Simulation summary

## Ag3Al7 in C2/m, (110) slab, 11.5 Å thin film
HSEsol results
work function: 4.1 eV

## LiLuSTe in P3m1, (11-20) surface, 8.2 Å film
HSE06 results
ionization potential: 5.8 eV

## GaAl3P3As, (11-20) film, about 10 Å thick (on the ordered crystal's own axes), with N for the outermost As
optPBE-vdW results
theoretical band gap: 1.9 eV

## ordered Cs0.5Rb0.5S in Imm2
HSE06 results
energy of formation: -1.0 eV per atom

## ordered Sc0.375Ga0.625N in I-4m2
PBEsol results
mean electronic relative permittivity: 6.520
onset of strong absorption (10 per μm): 3.503 eV
reflectance at 589 nm: 22.47 %
refractive index at 589 nm: 2.802
extinction coefficient at 589 nm: 0.000
refractive index at 193 nm: 1.962

## Zr3Ir in C2, cobalt incorporated on the iridium sublattice (CoIr), site fraction 1/8
r²SCAN results
lattice constant a: 12.18 Å
lattice constant b: 10.71 Å
lattice constant c: 5.715 Å
mean distance from the doped site to its 8 nearest neighbours: 2.749 Å
change in volume per atom: -0.735 %

## InAu7Ge2 in I4/mmm, (100) slab, 4.3 Å thin film
HSE06 results
density of states within about 0.2 eV of the Fermi level: 0.208 states/eV per atom

## HfTi2C in Cmmm
r²SCAN results
density of states within about 0.4 eV of the Fermi level: 0.761 states/eV per atom